Calculated properties

Within r2SCAN+D3(BJ), Y2Se3 [C2/m] is found to have a computed E_g of 1.64 eV.

Within MACE-MPA-0 (machine-learned potential), trigonal Ba3OS2 [#164] (+2.4% [1-100] uniaxial strain, lateral dimensions fixed) is found to have a frequency of the lowest Γ-point optical mode (negative values denote imaginary frequencies) of -56.56 cm⁻¹.

Within evGW@r2SCAN, trigonal ZnS [#156] ((0001)-plane biaxial strain: +2.4%) is found to have a computed E_g of 3.70 eV. In experiments on unstrained ZnS (cubic, F-43m), the band gap is 3.8 eV (single crystal).

Zr3W2 [I4/mmm] was studied in DFT (PBEsol), where its formation energy equals 0.18 eV per atom.

tetragonal SrCu2GeP [#107] was studied in r2SCAN meta-GGA, where its c-axis resistivity–mean free path product equals 22.39 10⁻¹⁶ Ω m².

Within r2SCAN meta-GGA, tetragonal NaCa2AsO [#123] is found to have a computed E_g of 1.30 eV.

Within PET-OMAD-S (machine-learned potential), orthorhombic ordered Cd0.25Mg0.75O [#65] is found to have a K_0 of 152 GPa.

monoclinic SrLaO4 [#8] ((100)-plane biaxial strain: +2.25%) was studied in DFT (PBEsol) (remark: without LO-TO splitting), where its ω_max(Γ) equals 1021 cm⁻¹.

Within DFT (PBEsol), tetragonal NaLi2AgI4 [#121] is found to have a K_0 of 17 GPa.

tetragonal ordered Mg0.4Cd0.2Zn0.4Se [#119] was studied in HISS, where its electron effective mass m* equals 0.17 m_e.

Within DFT (PBEsol), monoclinic FrAu3Se2 [#12] is found to have an atomic volume of 30.3 Å3/atom.

monoclinic CaPb2Br5Cl [#8] was studied in r2SCAN meta-GGA, where its computed direct band gap equals 3.854 eV.

orthorhombic Ti2Cr [#63] (at p = 8 GPa) was studied in DFT (PBEsol), where its atomic volume equals 13.8 Å3/atom.

tetragonal ordered GaP0.4As0.6 [#119] was studied in r2SCAN meta-GGA, where its shear modulus (VRH average) equals 51.34 GPa, its Hill Young's modulus E_H equals 126.6 GPa, its C11 equals 157.5 GPa, its C12 equals 24.51 GPa and its C13 equals 54.55 GPa.

Within r2SCAN+D4, tetragonal Li2TlBiO4 [#121] is found to have an atomic volume of 12.9 Å3/atom.

cubic Zn3Al [#221] was studied in r2SCAN meta-GGA, where its electron-phonon resistivity at 300 K equals 4.4 micro-ohm cm.